First-principles data

[DFT (r2SCAN)] Mg2Au5Ge (Cmmm, #65): calculated band gap with SOC = 0.00 eV
[r2SCAN+rVV10] RhGeS3 (P21/m, #11): ε′(633 nm) = 9.0, ε″(633 nm) = 15
[DFT (r2SCAN)] NdPS4 (I41/acd, #142): first-neighbor distance r(P–S) = 2.04 Å, first-neighbor distance r(Nd–S) = 2.91 Å
[DFT (r2SCAN)] YMoB3 (P21/m): interband ε2 averaged over 800–2500 nm = 33
[DFT (r2SCAN)] Co3Te2Se2 (C2/m): maximum spin moment within an atomic sphere = 1.73 μB
[r2SCAN+rVV10] BaAg2InSe4 (I-42m, #121): atomic volume = 26.8 Å³/atom
[r2SCAN+U shifted to the HSE06 gap] Y2Cr2O7 (I41/a, #88): n(E ⊥ c) at 589 nm = 2.90, RI at 589 nm (along c) = 2.88
[r2SCAN+U] KMn4(PO4)3 (Pnma, #62): atomic volume = 13.3 Å³/atom
[r2SCAN+U] K2CuCl2F2 (Cmce, #64): ΔHf = -2.12 eV per atom
[r2SCAN+rVV10] C13H12O5 (P21, #4): calculated Eg (direct) = 3.43 eV
[DFT (r2SCAN)] CaLaPd8B2 (P6/mmm): resistivity–mean free path product along the worst axis = 21.9 ×10⁻¹⁶ Ω m²
[DFT (r2SCAN)] Y3Pt2Ge3 (Cmcm, #63): first-neighbor distance r(Pt–Ge) = 2.52 Å, first-neighbor distance r(Y–Pt) = 2.98 Å, first-neighbor distance r(Y–Ge) = 3.00 Å
[DFT (r2SCAN)] La3Al2Si2 (Immm, #71): shear modulus = 47.0 GPa, Young's modulus (Y) = 115 GPa, Poisson ratio (ν) = 0.22, density ρ = 4.84 g/cc, hydrostatic bulk modulus = 67.5 GPa, universal elastic anisotropy index = 0.34
[DFT (r2SCAN)] La4Ni (I4/m, #87): lightness in the CIE L*a*b* color space = 84, CIELAB a* = -1, colour coordinate b* = 1, C* = 2
[DFT (r2SCAN)] Ba2Ni2Sb2N (C2/m, #12): net μ_spin (SOC) = 0.39 μB per formula unit
[DFT (r2SCAN)] Zn3Ga2Al2 (P-1, #2): occupation n_3d per Zn atom = 9.9, mean energy of the filled zinc 3d states measured from the Fermi level = -7.90 eV, occupation n_4s per Ga atom = 1.3, mean energy of the filled gallium 4s states measured from the Fermi level = -6.29 eV, occupation n_4p per Ga atom = 2.5, mean energy of the filled gallium 4p states measured from the Fermi level = -3.86 eV